a C dangling bond (backed by three Si) near the interface of SiO2 on the polar faces of 4H-SiC (model 4), 0.7 Å into the 4H-SiC from interface 2, the C face, (000-1), of 4H-SiC against SiO2, total charge 0, reaction: C• + H2 → C-H + H | r²SCAN+rVV10 (remark: one path at one site in one model; the same calculation in HSE06 missed its lab check) | E_a (forward) 0.40 eV | reverse activation energy 0.25 eV | energy change of the reaction (products minus reactants) 0.15 eV